crystal	case	method	remark	result
underdense amorphous InGaZnO4 of density 5.53 g/cm³	Zn atom (with a share of the trapped electrons; neighbours O at 1.92, 1.97 and 2.01 Å; nearest metal In at 2.70 Å; 4.62 Å from the defect) at interstitial H (charge -1; as a hydroxyl; nearest metals In at 2.5 Å, In at 2.7 Å, Ga at 2.9 Å, In at 3.0 Å and Ga at 3.0 Å)	HSE06 ΔSCF on r²SCAN geometries	not checked against measurements; a learned potential made the glass; it may ionize in a larger cell; metals trap two of the electrons, and in HSE06 such forms are almost never as stable as charge +1; without the cell's charged background, about 0.2 eV higher per unit of positive charge	zinc 2p core-level binding energy minus its mean value in the film without defects -0.47 eV
alpha-quartz silicon(IV) oxide	mercury at the silicon position, most favourable atomic arrangement for each defect charge	HSEsol	a doubtful state; not checked against measurements	(0/−) thermodynamic transition level above the valence band edge 3.18 eV
hydroxylated monoclinic HfO2(-111), with 2.3 terminal OH and 2.3 bridging OH per nm²	band of the O-H stretch of hydrogen-bonded OH bonded to two Hf (one mode per cell) at the reacting site before the step Mo(CO)6 → Mo(CO)5* + CO, 1.3 nm² cell	DFT (PBEsol)	not checked against measurements	out-of-plane IR intensity per cell 46 km/mol
wurtzite gallium mononitride	magnesium–vacancy complex (Mg_Ga–Vac_N), charge +1, spin 1/2, about Cs symmetry, nucleus: Ga with 4 N at 1.93 to 2.00 Å, 6.25 Å from the atom with the most spin	r²SCAN on HSE06 geometries	this charge is never the stable one	⁶⁹Ga quadrupolar coupling constant CQ 14.8 MHz; net spin within the atom's Voronoi cell 0.004 electrons
bare Ru(0001)	trichloro(cyclopentadienyl)hafnium adsorbed on a full inhibitor layer of acetic acid (bound by AcOH → C2H3O2* + ½ H2; 7.6 per nm²), less one molecule per cell,, 1.57 nm² cell	transition-state theory on optB88-vdW//r²SCAN+rVV10	not checked against measurements; with estimated vibrations	log10 of the rate coefficient for molecular desorption in s⁻¹ at 150 °C 12.3